DFT results

1. a-Al2SiO5, reaction Si-O + H2O → Si-OH + H-O of one molecule with one Si-O bond, at one 1.61 Å bond between the attacked Si (bonded to 4 O) and the leaving O (bonded to 1 Si and 1 Al, bond angle 122°), selected for its low transition state: transition-state theory on r2SCAN+rVV10 (remark: not checked against measurements; a learned potential made the glass; other bonds change too; may be several orders of magnitude too high; the search is unsure in glasses with a metal; the attacked bond doesn't fully break; no tunnelling or back reaction) log10 of the rate per bond in s⁻¹ (in equilibrium with the gas at 1 bar, 25 °C) 9.1
2. β-Si3N4 (space group P6_3/m), native nitrogen interstitial, charge state +1, C1 symmetry: HSE06 at r2SCAN's lattice (remark: the structure may be metastable in r2SCAN) bond length N-N (at the defect) 1.224 Å
3. a single H adatom on Ru(0001): transition-state theory on RPBE with r2SCAN+rVV10's prefactor (remark: the same calculation in r2SCAN+rVV10 missed its lab check on barriers; only a scale, as the barrier is under 3 kT) rate per path of hopping in the easiest direction (250 °C) 8.5e+11 s⁻¹, rate per path of hopping in the easiest direction (400 °C) 1.7e+12 s⁻¹
4. aqueous [In(C10H12N2O8)(H2O)2]⁻, dodecahedral, singlet, ligand bound by 2 amine N and 4 carboxyl O; ligand, in any protonation state: ethylenediaminetetraacetate: B3LYP-D4/C-PCM with no outer waters highest harmonic wavenumber 3819 cm-1
5. HF2⁻-induced Si–Si bond breaking in water at SiH-Si underneath the dimer of the H-passivated Si9 cage mimicking Si(100), reactants plus 3 explicit H2O, etchant conc. 1 M, direct non-adduct route: LC-ωPBE-D3(BJ)/SMD//B3LYP-D4 (remark: this method missed its lab check) Gibbs energy of the reactant complex relative to the separated reactants (25 °C) 31.3 kJ/mol, Gibbs energy of the first transition state relative to the separated reactants (Si-F forms and Si-Si breaks, 25 °C) 137.3 kJ/mol, Gibbs energy of the intermediate relative to the separated reactants (with the bond broken and a new group on the center, 25 °C) 112.8 kJ/mol, Gibbs energy of the second transition state relative to the separated reactants (2 H transfers, 25 °C) 124.0 kJ/mol, Gibbs energy of the product complex relative to the separated reactants (25 °C) -32.8 kJ/mol
6. Sn solute atom at the Σ9 (221) symmetric tilt grain boundary about the [1-10] axis in body-centred cubic Mo, 0.89 nm² per solute atom: GGA-PBEsol (remark: the same calculation in r2SCAN missed its lab check) segregation energy from a substitutional site in bulk Mo (negative if bound) (most stable site) -1.14 eV
7. gas-phase dissociation BH2(SiMe3)⁻ → BH(SiMe3) + H⁻: ωB97M-V//ωB97X-D3(BJ) (remark: not checked against measurements) dissociation energy at 0 K 4.17 eV
8. Cd1 Te1 (space group F-43m), cleavage along the (110) plane, both surfaces Cd–Te terminated, initial interplanar distance 2.32 Å at the cleavage plane: r2SCAN meta-GGA (remark: on a k-mesh that may miss the band edges) theoretical band gap (at a rigid opening of 1.4 Å) 0.99 eV, theoretical band gap (at a rigid opening of 1.9 Å) 0.99 eV, theoretical band gap (at a rigid opening of 2.6 Å) 1.02 eV, theoretical band gap (at a rigid opening of 3.6 Å) 1.07 eV
9. a-InGaZnO4 (cooling rate 270 K/ps), Ga atom (bonded to 4 O; 3.63 Å from the defect) at an O vacancy (charge +2; the missing O was bonded to 1 In and 2 Zn; nearest metals Zn at 2.6 Å, Zn at 2.7 Å, In at 3.1 Å, Zn at 3.5 Å and Ga at 3.6 Å): LAK on r2SCAN geometries (remark: such values missed their lab check; a learned potential made the glass; includes a lasting rearrangement of the glass) quadrupole coupling C_Q of ⁷¹Ga 19.0 MHz
10. clean W(110) surface, C atom (bonded to 3 C and Ru) of intact adsorbed Ru(EtCp)2, surface concentration Γ = 0.88 nm⁻²: PBEsol ΔSCF on r2SCAN+rVV10 geometries (remark: its lab check passed, but had no case like this; partly dissociated, with a bond stretched by over 18%) core-level C 1s binding energy (from the Fermi level, calibrated to one measured line) 284.80 eV
11. N dangling bond (backed by three Ga) with added H near the interface of SiO2 on the polar faces of Al0.25Ga0.75N, d = 1.1 Å into Al0.25Ga0.75N, interface 2: N-polar Al0.25Ga0.75N(000-1)/SiO2: HSE06 hybrid DFT (remark: one site in one model; the defect moves or rebonds away from this site; a lower structure may be missing; not checked against measurements) binding energy (positive if bound) relative to interstitial H 4.8 Å into the Al0.25Ga0.75N (Fermi level at the VBM of Al0.25Ga0.75N) 0 eV
12. the gas-phase ion-pair formation e⁻ + ReOF2 → ReF2⁺ + O⁻ + e⁻: ωB97M-V//ωB97X-D3(BJ) (remark: not checked against measurements) thermochemical threshold energy at 0 K 14.39 eV
13. diamond cubic Si, substitutional aluminum impurity neighboring the hydrogen interstitial, charge 0, Cs symmetry, atom: the defect's Al, with 1 H and 3 Si as neighbours: r2SCAN meta-GGA single-atom (Einstein) wavenumber (stiffest axis, with all other atoms held) 375 cm-1, single-atom (Einstein) wavenumber (middle axis, with all other atoms held) 371 cm-1, single-atom (Einstein) wavenumber (softest axis, with all other atoms held) 274 cm-1
14. O vacancy with added 2 H near the interface of nitrided SiO2 on the polar faces of 4H-SiC, 0.9 Å into the amorphous SiO2 from interface 1, the Si face, (0001), of 4H-SiC against nitrided SiO2: HSE06 hybrid DFT (remark: one site in one model; shallow levels aren't counted) stable charge with the Fermi level at the VBM of 4H-SiC 2 e, stable charge with the Fermi level at the CBM of 4H-SiC 0.00 e
15. OH-terminated amorphous HfO2 (6.7 OH nm⁻²), reaction O-H* + SiH4 → O-SiH3* + H2, 1.19 nm² supercell: r2SCAN+rVV10 (remark: this method missed its lab check on barriers; one patch of a glass that a learned potential made) activation barrier (from the adsorbed state) 0.85 eV, transition-state energy (relative to the separated reactants) 0.45 eV
16. rutile SnO2, iron interstitial, charge state +3, 5 unpaired electrons, free-carrier scattering neglected, defect concentration 1 × 10²⁰ cm⁻³, directionally averaged: HSE06 (partly with r2SCAN force constants) + T-matrix and Boltzmann transport (remark: the same calculation in r2SCAN missed its lab check on dopants that give free carriers; the defect's scattering is probably a little low; leaves out scattering by the defect's spin or reorientation) reduction of the lattice thermal conductivity at 300 K 44 %, added thermal resistivity at 300 K 16 m K/kW